Simulation summary

Mg4HfN4 (space group Pnnm) / r2SCAN+rVV10 / ΔHf: -1.23 eV/atom
Cu2RuO5 (space group Cmmm) / r2SCAN / maximum local moment m_max: 1.07 μ_B / spontaneous magnetization: 0.00 T / absolute DOS spin polarization at EF: 0.00 % / min(E_non-FM) − EFM: -55 meV per magnetic atom